Calculated properties

ωB97X-D3(BJ) run on gas-phase oxidative addition Ru(tmm)(CO)2 + H2S → RuH(tmm)(SH)(CO)2, tmm: trimethylenemethane (remark: a species has a lower, rearranged form; a species is a high-lying triplet, not what would really form) finished: partial charge on the product's ruthenium atom (Hirshfeld scheme) = 0.27 e